First-principles data

Task: estimate the hybrid DFT (HSE06) result for the (100) surface of Nb3Ge2 [P4/mbm] (13.6 Å film) (remark: doubtful: it includes the strain energy of another functional's geometry).
Answer: surface formation energy 2.31 J m-2

Q: What does rVV10 give for S(Se)[0] (site 6 of 6) in monoclinic Mo3 S4 Se6 W2 [Cm, no. 8] (vs. pure elements, 30 atoms/cell)?
A: The formation energy E_f is -0.59 eV.

Q: What does HISS+SOC give for the (010) surface plane of monoclinic Ca1 O5 Te1 Zn1 [C2/c, no. 15] (9.2 Å thick layer)?
A: The calculated minimum direct energy gap is 4.239 eV.

Q: What does DFT (r2SCAN) give for the (110) surface plane of beta-Sr2GeN2 (4.8 Å thick layer)?
A: The electron affinity (EA) is 1.69 eV.

Task: estimate the DFT-PBEsol result for the (001) surface plane of orthorhombic Cd1 Pb2 S3 [Immm, no. 71] (6.1 Å thick layer).
Answer: surface formation energy 0.60 J m-2

Q: What does optPBE-vdW give for orthorhombic Co1 Rh1 Ru1 [Pmm2, no. 25]?
A: The electronic density of states near the Fermi level (within about 0.4 eV) is 1.352 states/eV per atom, the degree of spin polarisation around EF is -8.83 % and the maximum spin magnetic moment on a single atom is 1.233 μ_B.

Q: What does DFT-PBEsol give for Va(Te)[0] (site 2 of 2) in rhombohedral La8 P3 Sb1 Te4 [R-3m, no. 166] (32-atom simulation cell)?
A: The electronic density of states near the Fermi level (within about 0.4 eV) is 0.529 states/eV per atom.

Task: estimate the r²SCAN+D3(BJ) result for tetragonal Ba1 Bi1 Cd1 F1 [P4/nmm, no. 129].
Answer: electron effective mass 0.18 m₀

Task: estimate the hybrid DFT (HSE06) result for SrCaY4O8 [F-43m].
Answer: ΔHf -3.53 eV per atom

Q: What does sX-LDA give for trigonal Cl6 Na1 Ti2 [P-31m, no. 162] (remark: doubtful)?
A: The calculated width of the largest electronic gap close to EF is 1.884 eV.

Q: What does DFT-PBEsol give for the (100) surface of BaAl2Te4 [P4/nbm] (12.7 Å film)?
A: The surface formation energy is 0.23 J m-2.

Q: What does DFT (r2SCAN) give for the (11-20) surface plane of rhombohedral Au1 Cs1 F6 [R-3, no. 148] (8.0 Å thick layer)?
A: The valence band maximum below the vacuum level is 9.16 eV.